Within HSE, a (1 0 0)-oriented surface of tetragonal CeCu₂Si₂ [I4/mmm] (6.0 Å thick film) (remark: doubtful: it includes the strain energy of another functional's geometry) is found to have a surface energy σ of 1.78 J m-2.

The (11-20) surface of VW3CN3 [P3m1] (5.7 Å film) was studied in PET-MAD-S 1.6 (machine-learned potential), where its surface energy σ equals 2.72 J m-2.

Within BEEF-vdW, a (0 0 1)-oriented surface of monoclinic Ti₂Fe₃Pt₄ [C2/m] (7.7 Å thick film) (remark: doubtful: it includes the strain energy of another functional's geometry) is found to have a surface energy σ of 2.15 J m-2.

Within r²SCAN, a (1 0 0)-oriented surface of orthorhombic GaAl₂As₃ [Pmn2₁] (10.0 Å thick film) is found to have a surface energy σ of 0.82 J m-2.

A (0 1 0)-oriented surface of monoclinic Sr₂MgPt₂Sn₃ [Cm] (4.4 Å thick film) was studied in PET-OMat-S (machine-learned potential), where its surface energy σ equals 0.75 J m-2.

Within GGA-PBEsol, a (0001)-oriented surface of trigonal Ni₂ZnAl₂ [P-3m1] (4.9 Å thick film) is found to have a surface energy σ of 1.75 J m-2.

Within PET-OMat-S (machine-learned potential), a (11-20)-oriented surface of hexagonal AuGa [P6₃/mmc] (5.8 Å thick film) is found to have a surface energy σ of 0.62 J m-2.

Within PET-OMat-S (machine-learned potential), a (10-10)-oriented surface of hexagonal Ti₆BP₂ [P-62m] (5.6 Å thick film) is found to have a surface energy σ of 2.01 J m-2.

Within GGA-PBEsol, a (11-20)-oriented surface of rhombohedral YMn₂Si [R3m] (9.6 Å thick film) (remark: doubtful) is found to have a surface energy σ of 2.14 J m-2.

Within SG4, the (001) surface of Ti3Rh2Pt2 [C2/m] (6.3 Å film) is found to have a surface energy σ of 2.36 J m-2.

A (10-10)-oriented surface of hexagonal Sc₃Zn₄Si₂ [P-62m] (16.7 Å thick film) was studied in DFT-LDA (remark: doubtful: it includes the strain energy of another functional's geometry), where its surface energy σ equals 2.01 J m-2.

A (1 1 0)-oriented surface of tetragonal Mg₄ScSe₅ [I4/mmm] (10.8 Å thick film) was studied in HSE (remark: doubtful: it includes the strain energy of another functional's geometry), where its surface energy σ equals 0.39 J m-2.